First-principles data

compound, symmetry, theory, mean Bader effective charge Q_B of Sc [e], mean Bader effective charge Q_B of Au [e], mean Bader effective charge Q_B of Ga [e]
Sc3Au2Ga3 intermetallic, P-62m, DFT (r2SCAN), 1.60, -1.63, -0.51